tetragonal Zr5MoZn4 (space group No. 123); r²SCAN; absorption cross section per unit volume of a small sphere in water from 400 to 700 nm: 12 μm²/μm³; absorption cross section per unit volume of a small sphere in water from 700 to 1350 nm: 5.2 μm²/μm³
orthorhombic Hf2Al3 (space group No. 43); r²SCAN; absorption cross section per unit volume of a small sphere in water from 400 to 700 nm: 12 μm²/μm³; absorption cross section per unit volume of a small sphere in water from 700 to 1350 nm: 4.9 μm²/μm³
rhombohedral V3W3Sn2 (space group No. 155); r²SCAN; absorption cross section per unit volume of a small sphere in water from 400 to 700 nm: 10 μm²/μm³; absorption cross section per unit volume of a small sphere in water from 700 to 1350 nm: 3.1 μm²/μm³
cubic Sc4AgAl12 (space group No. 229); r²SCAN; absorption cross section per unit volume of a small sphere in water from 400 to 700 nm: 12 μm²/μm³; absorption cross section per unit volume of a small sphere in water from 700 to 1350 nm: 3.9 μm²/μm³
rhombohedral strontium (space group No. 166); r²SCAN; absorption cross section per unit volume of a small sphere in water from 400 to 700 nm: 65 μm²/μm³; absorption cross section per unit volume of a small sphere in water from 700 to 1350 nm: 9.0 μm²/μm³
hexagonal BaIn6Bi4 (space group No. 187); r2SCAN+rVV10; absorption cross section per unit volume of a small sphere in water from 400 to 700 nm: 9.8 μm²/μm³; absorption cross section per unit volume of a small sphere in water from 700 to 1350 nm: 3.7 μm²/μm³
orthorhombic La2Mg4RuPd (space group No. 38); r²SCAN; absorption cross section per unit volume of a small sphere in water from 400 to 700 nm: 21 μm²/μm³; absorption cross section per unit volume of a small sphere in water from 700 to 1350 nm: 5.9 μm²/μm³
cubic Hf4Rh7Ge6 (space group No. 229); r²SCAN; absorption cross section per unit volume of a small sphere in water from 400 to 700 nm: 9.9 μm²/μm³; absorption cross section per unit volume of a small sphere in water from 700 to 1350 nm: 2.7 μm²/μm³
Ba2MgAg3Sb4 (space group P-4m2); r2SCAN+rVV10; absorption cross section per unit volume of a small sphere in water from 400 to 700 nm: 11 μm²/μm³; absorption cross section per unit volume of a small sphere in water from 700 to 1350 nm: 10 μm²/μm³
tetragonal RhPt2Ag (space group No. 123); r²SCAN; absorption cross section per unit volume of a small sphere in water from 400 to 700 nm: 13 μm²/μm³; absorption cross section per unit volume of a small sphere in water from 700 to 1350 nm: 2.8 μm²/μm³
monoclinic PtCuSb4 (space group No. 14); r²SCAN; absorption cross section per unit volume of a small sphere in water from 400 to 700 nm: 10 μm²/μm³; absorption cross section per unit volume of a small sphere in water from 700 to 1350 nm: 3.4 μm²/μm³
orthorhombic ScZrGa4 (space group No. 44); r²SCAN; absorption cross section per unit volume of a small sphere in water from 400 to 700 nm: 11 μm²/μm³; absorption cross section per unit volume of a small sphere in water from 700 to 1350 nm: 4.4 μm²/μm³